First-principles data

TaVCo2 (P2_1/m); MACE-MPA-0 (machine-learned potential); bulk modulus 202 GPa
MnPtPdNi (P2/m); MACE-MPA-0 (machine-learned potential); bulk modulus 172 GPa
InSnCrCl6 (P3); rVV10; bulk modulus 21 GPa
TiTa2Mo (P4_2/mmc); EAM (force field); bulk modulus 175 GPa
Cd6SSe2Te3 (Pmm2); r2SCAN; bulk modulus 46 GPa
La2AgGa (Fm-3m); r2SCAN; bulk modulus 55 GPa
CsBe4As3 (P4/mmm); LDA; bulk modulus 54 GPa
FeCu3 (I4/mmm); r2SCAN; bulk modulus 157 GPa
BaRu2SbP (I4mm), on the lattice of BaRu2AsP; PET-OMAD-S (machine-learned potential); bulk modulus 103 GPa
Gd2HgPtAl8Ge4 (C2/m); SevenNet-l3i5 (machine-learned potential); bulk modulus 82 GPa
BeHg6Te7 (R3); PBEsol; bulk modulus 44 GPa
Cs2YScSe4 (P-3m1); SevenNet-l3i5 (machine-learned potential); bulk modulus 34 GPa